First-principles data

* aqueous conversion of [Cd(OH)2(H2O)3] (distorted square pyramidal, singlet) to [Cd(OH)2(H2O)] (T-shaped, singlet), H₂O(l) used to balance the equation: ωB97M-V/SMD//B3LYP-D4 with no outer waters (remark: not checked against measurements) standard Gibbs energy change at 25 °C -0.1 kJ/mol
* intermediate in the aqueous cleavage of the Si-O bond of SiH2(SiH3)-OH (a cluster model of silicon) by H3PO4, 3 further explicit waters, etchant at 1 mol/L, associative path; at this point: adduct: B3LYP-D4/C-PCM (remark: a structure keeps a stray imaginary mode) Si-O distance (bond to the leaving group) 2.440 Å
* Ge migration along the Σ5 (210)[001] symmetric tilt grain boundary in fcc Al: r2SCAN (remark: this method missed its lab check) segregation energy from its most stable site in bulk Al (negative if bound) -0.42 eV
* wurtzite Al0.67Sc0.33N with Zn on 8.33% of the cation sites and Hf on 8.33% of the cation sites, stress-free, one quasi-random Al24Sc16Hf4Zn4N48 cell: HSE06 (remark: the same calculation in r2SCAN+rVV10 missed its lab check) optical permittivity perpendicular to c 5.05, optical permittivity along c 5.36
* CH3CH(CH3)OH(ad) → CH3C(CH3)OH(ad) + H(ad) on EtCp/Ru(0001) (EtCp precoverage 1.9 × 10¹⁴ cm⁻²), supercell area of 1.59 nm²: harmonic transition-state theory on optB88-vdW//rev-vdW-DF2 (remark: the same calculation in rev-vdW-DF2 missed its lab check on clean surfaces' barriers; any barrier to entering the layer is left out; may be too fast, as any rise to the separated fragments isn't counted) log10 of the reaction probability per collision from the gas (300 °C, if the layer doesn't block it) -5.7
* B3 aluminium arsenide, point defect Cr_Al: r2SCAN with HSE06 band edges (remark: this method missed its lab check) highest stable charge 1 e, lowest stable charge -1 e
* otherwise H-terminated Si(110), reaction SiH3CH3(g) → SiH2CH3* + H* (dissociative adsorption; SiH2CH3 goes to the Ge atom and H to the Si atom) at two bonded surface atoms (bare Si and bare Ge), 1.25 nm² supercell: HSE06-D3(BJ)//r2SCAN+rVV10 with a ωB97M-V cluster correction (remark: not checked against measurements) adsorption energy before reaction (negative if bound) -0.58 eV, reaction energy (from the separated reactants to the product) -2.19 eV
* HF(a) → F(a) + H(a) dissociation step on the N/Ti-terminated TiN(100) facet: rev-vdW-DF2 (remark: this method missed its lab check; no saddle, as the path falls straight to the products; a reactant or product has no intact minimum) energy of the proposed path's top relative to the gas-phase reactant -0.57 eV
* reactant complex of the gas-phase reaction Hf(CH3O)(MeCp)2(CH3) + SiH3NHSiH3 → Hf(N(SiH3)2)(CH3O)(MeCp)(CH3) + MeCpH, singlet; second reactant: a molecular model of an imide bridge; surface modeled: silicon nitride; MeCpH: 1-methylcyclopentadiene: ωB97X-D3(BJ) H-C distance (bond that the reaction forms) 3.22 Å, H-C Mayer bond order (bond that the reaction forms) 0.00
* gaseous Te(SH)⁺, triplet, cation of: (sulfanyl)tellurium: r2SCAN-D4//ωB97X-D3(BJ) (remark: the singlet is spin-contaminated, so the true gap may differ much; a ground state's spin is unsure) electronic energy of the singlet relative to the triplet 0.14 eV
* gaseous RuO2I2, name: diiododioxoruthenium: r2SCAN-D4//ωB97X-D3(BJ) (remark: not checked against measurements; the double hybrid and the other functionals disagree) vertical ionization energy 8.96 eV
* a-Al2O3 with 7.2 F/nm², reaction Al* + F* + Hacac(g) → Al(acac)* + HF(g) at a top Al atom (originally bonded to 2 O and 2 F), 1.11 nm² supercell: r2SCAN+rVV10 (remark: not checked against measurements; one patch of a glass that a learned potential made; the surface is metastable, as it has a lower form) reaction energy of the ligand's uptake -0.71 eV